| Crystal | System | Theory | Remark | E_seg relative to the most stable site in bulk Ru (negative if bound) [eV] |
|---|---|---|---|---|
| interstitial nitrogen at an asymmetric 70° grain boundary in hexagonal close-packed ruthenium, boundary planes (10 -6 -4 1)/(8 -6 -2 -9) | site ranked 2 of 130 by stability with a machine-learned interatomic potential (1 = most stable), 0.99 solute atoms/nm² | RPBE | not checked against measurements | -1.76 |